α-cristobalite SiO2(101) surface with 4.9 single silanol groups per nm², band of the symmetric C-H stretch of CH3 bonded to O (one mode per cell) at the reacting site after the step O-HfCl3* + MeOH → O-HfCl2(OMe)* + HCl (earlier: HfCl4 binds at O-H and loses Cl as HCl), 1.6 nm² cell by rev-vdW-DF2 (remark: such values missed their lab check in r2SCAN+rVV10; the product may have lower forms) -> harmonic vibrational frequency 2923 cm^-1